Calculated properties

formula, symmetry, system, method, remark, mean outward relaxation of the nearest neighbours around the defect [Å], largest atomic shift in the host crystal [Å]
NiVSrAs₂, No. 119, "neutral nickel-site vacancy (v_Ni), 25-atom supercell", r2SCAN, -, 0.044, 0.044
RbHg2F5, Immm, "neutral Rb vacancy, 32-atom cell", r2SCAN, -, 0.133, 0.152
RbMnO2, P-1, "neutral O vacancy (site 4 of 6), 24-atom cell", HSE06, "not the ground state; doubtful: the run may have ended in a false, metastable or unconverged electronic or spin state", 0.043, 0.139
alpha-Y₂NCl₃, -, "neutral nitrogen-site vacancy (VN), 24-atom supercell", r2SCAN, -, 0.054, 0.192
Ag₆Sr₂Ba, No. 191, "neutral strontium-site vacancy (VSr), 27-atom supercell", r2SCAN, -, 0.022, 0.040
Ga₆P₂AsSb₃, No. 1, "neutral arsenic antisite on the gallium site (AsGa) (site 5 of 6), 24-atom supercell", r2SCAN, -, 0.108, 0.192
TaCuRb₂S₄, No. 70, "neutral tantalum antisite on the copper site (TaCu), 32-atom supercell", r2SCAN, -, 0.022, 0.091
ZrMnGa5, P4/mmm, "neutral Zr-on-Ga antisite (11-fold site), 28-atom cell", r2SCAN, -, 0.019, 0.155
Mn2FeSn, F-43m, "neutral Fe-on-Mn antisite (next to 4 Fe and 4 Mn), 32-atom cell", PBEsol, doubtful, -0.019, 0.037
InAl4P4As, R3m, "neutral As vacancy, 40-atom cell", r2SCAN, -, -0.183, 0.341
Pt3In8Ga, Pm-3m, "neutral Ga-on-Pt antisite, 24-atom cell", r2SCAN, -, 0.077, 0.077
Sc3Ag3InSe8, R-3m, "neutral In-on-Sc antisite, 30-atom cell", r2SCAN, -, 0.045, 0.070